With HSE06, we obtain for Ge on Al's site next to Li on Al's site in wurtzite AlN in P63mc (in its lowest form at each charge) (remark: not checked against measurements) a relaxation volume at charge -1, Fermi level at the top of the valence band of 3.4 Å^3, an Ω$_{rel}$ for q = -1 with E$_{F}$ at the conduction-band minimum of -3.6 Å^3, a change in formation energy per unit tensile biaxial strain in the (001) plane for charge state -1 with the Fermi level at the valence band maximum of -182 meV/%, a lowest slope of formation energy vs. tensile strain among defect orientations, uniaxial stress along [100], charge -1, Fermi level at the valence band maximum of -65 meV/% and a maximum strain derivative of the defect formation energy over orientations, uniaxial tension along [100], charge state -1, Fermi level at the VBM of -64 meV/%.
Calculations on interstitial fluorine (F$_{i}$) diffusion in Nb$_{2}$N in P-31m ((001) in-plane diffusion, highest-lying saddle configuration, fluorine neighboured by 4 Nb and 2 N) with r2SCAN (remark: rough, from a coarse k-mesh) yield a V$_{rel}$ of 7.9 Å^3.
With DD-r2SCAN, we obtain for a chlorine substitutional on oxygen complexed with a magnesium substitutional on zirconium in monoclinic ZrO$_{2}$ (most stable configuration of each charge state) (remark: not checked against measurements) a relaxation volume at charge -1, Fermi level at the top of the valence band of 7.5 Å^3, an Ω$_{rel}$ for q = -1 with E$_{F}$ at the conduction-band minimum of 7.2 Å^3, a change in formation energy per unit tensile biaxial strain in the (001) plane for charge state -1 with the Fermi level at the valence band maximum of -144 meV/% and a strain derivative of the defect formation energy under uniaxial tension along [100], charge state -1, Fermi level at the VBM of -74 meV/%.
Calculations on La on Hf's site next to N on O's site in HfZrO4 in Pc (an ordered alloy, in its lowest form at each charge) with r2SCAN (remark: the pair may not be bound; not checked against measurements) yield a relaxation volume at charge -2, Fermi level at the top of the valence band of 18.7 Å^3, an Ω$_{rel}$ for q = -2 with E$_{F}$ at the conduction-band minimum of 14.5 Å^3, a change in formation energy per unit tensile biaxial strain in the (001) plane for charge state -2 with the Fermi level at the valence band maximum of -311 meV/% and a strain derivative of the defect formation energy under uniaxial tension along [100], charge state -2, Fermi level at the VBM of -44 meV/%.